Simulation summary

| compound | case | method | Poisson's ratio (Voigt–Reuss–Hill average) | polycrystalline longitudinal sound velocity [km s⁻¹] | transverse sound velocity v_t of the polycrystalline aggregate [km s⁻¹] | Debye temperature from elastic constants [K] | experimental value |
|---|---|---|---|---|---|---|---|
| simple cubic elemental antimony | P21/m starting geometry | PET-MAD-S 1.6 (machine-learned potential) | 0.290 | 3.550 | 1.932 | 208.2 | Sb (R-3m): Poisson's ratio = 0.33 (293 K), longitudinal speed of sound = 3.14 km/s (298 K); Sb (rhombohedral, R-3m): Debye temperature = 211 K (0 K); Sb (α-As type, R-3m): transverse speed of sound = 1800 m/s |
| half-Heusler lithium zinc nitride | - | DFT-PBEsol | 0.204 | 7.079 | 4.315 | 668.5 | - |